Relaxed structures from a DFT study of these cases:
- Ir in place of one Si atom in the top plane of the Mo/Si-terminated tetragonal MoSi2(110) surface
- Ir in place of one Si atom 2.3 Å below the Mo/Si-terminated tetragonal MoSi2(110) surface
- Ir in place of one Si atom 4.5 Å below the Mo/Si-terminated tetragonal MoSi2(110) surface

They can include metastable forms, forms that only their symmetry keeps from distorting, and reference structures, such as a clean host or a free molecule. Many lattices were held, and may come from another functional. Learned potentials proposed many of the starting structures, and made any amorphous part.

A slab (1 Ir, 18 Mo and 35 Si atoms), relaxed in rev-vdW-DF2 with the first 18 atoms held:
54
Lattice="7.8727 0 0 -3.9298 6.8142 0 0 0 24.9" pbc="T T F"
Si -0.647 1.121 5.5
Mo 1.969 1.136 5.5
Si 4.585 1.15 5.5
Mo -1.965 3.407 5.5
Si 0.651 3.421 5.5
Si 3.292 3.393 5.5
Si -3.283 5.693 5.5
Si -0.642 5.664 5.5
Mo 1.974 5.678 5.5
Mo 0 0 7.773
Si 2.616 0.014 7.773
Si -1.318 2.286 7.773
Si 1.322 2.257 7.773
Mo 3.938 2.271 7.773
Si -2.612 4.529 7.773
Mo 0.004 4.543 7.773
Si 2.62 4.557 7.773
Si 1.327 6.8 7.773
Mo 1.97 1.136 10.037
Si 4.587 1.146 10.047
Mo -1.965 3.407 10.04
Si 0.653 3.418 10.047
Si 3.29 3.396 10.049
Si -0.645 5.668 10.049
Mo 1.973 5.678 10.037
Si -0.647 1.123 10.051
Si -3.281 5.689 10.051
Si 2.615 0.005 12.323
Si -1.313 2.277 12.318
Si 1.315 2.261 12.318
Mo 3.94 2.268 12.306
Si -2.615 4.533 12.335
Mo 0.005 4.54 12.306
Si 2.628 4.553 12.323
Mo -3.929 6.812 12.308
Si 1.327 6.808 12.318
Si -0.653 1.132 14.608
Mo 1.967 1.141 14.556
Si 4.58 1.139 14.596
Mo -1.97 3.415 14.572
Si 0.662 3.42 14.596
Si 3.279 3.408 14.602
Si -0.65 5.682 14.602
Mo 1.97 5.683 14.556
Si -3.272 5.672 14.657
Mo 3.951 2.323 16.737
Mo -0.047 4.557 16.737
Mo -3.916 6.79 16.788
Si 2.614 0.037 16.927
Si -1.328 2.301 16.903
Si 1.323 2.258 16.851
Si 2.601 4.57 16.927
Si 1.325 6.799 16.851
Ir -2.623 4.548 17.08

A slab (1 Ir, 18 Mo and 35 Si atoms), relaxed in rev-vdW-DF2 with the first 18 atoms held:
54
Lattice="7.8727 0 0 -3.9298 6.8142 0 0 0 24.9" pbc="T T F"
Si -0.647 1.121 5.5
Mo 1.969 1.136 5.5
Si 4.585 1.15 5.5
Mo -1.965 3.407 5.5
Si 0.651 3.421 5.5
Si 3.292 3.393 5.5
Si -3.283 5.693 5.5
Si -0.642 5.664 5.5
Mo 1.974 5.678 5.5
Mo 0 0 7.773
Si 2.616 0.014 7.773
Si -1.318 2.286 7.773
Si 1.322 2.257 7.773
Mo 3.938 2.271 7.773
Si -2.612 4.529 7.773
Mo 0.004 4.543 7.773
Si 2.62 4.557 7.773
Si 1.327 6.8 7.773
Mo 1.969 1.136 10.041
Si 7.223 1.124 10.046
Mo -1.958 3.407 10.035
Si 0.654 3.417 10.039
Si 3.292 3.397 10.047
Si -0.646 5.671 10.047
Mo 1.971 5.673 10.035
Si 4.59 1.146 10.052
Si 4.591 5.687 10.052
Si 2.624 0.001 12.331
Si 1.317 2.266 12.323
Mo 3.944 2.276 12.303
Si 6.559 2.275 12.32
Si -2.613 4.531 12.33
Si 2.628 4.548 12.32
Mo -0.003 4.556 12.318
Si 1.326 6.802 12.33
Mo 3.936 6.812 12.303
Si 4.592 1.108 14.612
Si 7.211 1.107 14.629
Mo 1.93 1.205 14.564
Si 3.313 3.399 14.629
Mo 5.909 3.362 14.566
Si 0.631 3.456 14.579
Si -3.249 5.666 14.613
Mo 2.012 5.655 14.567
Ir -0.733 5.822 14.715
Mo 3.957 2.245 16.764
Mo 0.026 4.507 16.769
Mo 3.957 6.786 16.764
Si 1.339 2.229 16.868
Si 6.549 2.278 16.917
Si 5.277 4.467 16.907
Si 2.631 4.558 16.917
Si 1.373 6.755 16.907
Si 2.619 0.01 16.977

A slab (1 Ir, 18 Mo and 35 Si atoms), relaxed in rev-vdW-DF2 with the first 18 atoms held:
54
Lattice="7.8727 0 0 -3.9298 6.8142 0 0 0 24.9" pbc="T T F"
Si -0.647 1.121 5.5
Mo 1.969 1.136 5.5
Si 4.585 1.15 5.5
Mo -1.965 3.407 5.5
Si 0.651 3.421 5.5
Si 3.292 3.393 5.5
Si -3.283 5.693 5.5
Si -0.642 5.664 5.5
Mo 1.974 5.678 5.5
Mo 0 0 7.773
Si 2.616 0.014 7.773
Si -1.318 2.286 7.773
Si 1.322 2.257 7.773
Mo 3.938 2.271 7.773
Si -2.612 4.529 7.773
Mo 0.004 4.543 7.773
Si 2.62 4.557 7.773
Si 1.327 6.8 7.773
Mo 1.962 1.144 10.032
Mo -1.968 3.418 10.032
Mo 1.972 5.681 10.023
Si 4.589 1.143 10.074
Si 7.22 1.123 10.059
Si 0.644 3.416 10.055
Si 3.281 3.412 10.051
Si -3.275 5.696 10.055
Si -0.641 5.67 10.059
Mo 0.047 0.005 12.322
Si 2.668 0.013 12.335
Ir 5.159 0.161 12.348
Si 6.532 2.242 12.335
Si 1.305 2.275 12.338
Mo 3.879 2.375 12.325
Mo -0.022 4.506 12.322
Si -2.617 4.553 12.338
Si 2.573 4.64 12.334
Si -0.637 1.11 14.633
Mo 1.961 1.142 14.595
Si 4.587 1.148 14.619
Mo -1.965 3.419 14.595
Si 0.649 3.417 14.637
Si 3.285 3.406 14.64
Si -3.277 5.693 14.637
Si -0.636 5.651 14.633
Mo 1.984 5.662 14.619
Mo 3.945 2.261 16.776
Mo 0.016 4.534 16.802
Mo 3.946 6.801 16.802
Si 2.608 0.019 16.879
Si 1.337 2.232 16.908
Si -1.317 2.296 16.879
Si -2.597 4.504 16.908
Si 2.622 4.555 16.929
Si 1.344 6.771 16.904
